Calculated properties

HSE06 gives Li7Lu8AgO16 (Cm) a volume of 12 Å³/atom.
r2SCAN gives Sc2Rh5ZnB2 (P4/mmm) a volume of 14 Å³/atom.
r²SCAN+U predicts that MgFe2F7 (P1, triclinic) has a volume of 12 Å³/atom.
PBE predicts that FeBe4Al (F-43m, cubic) has a volume of 9 Å³/atom.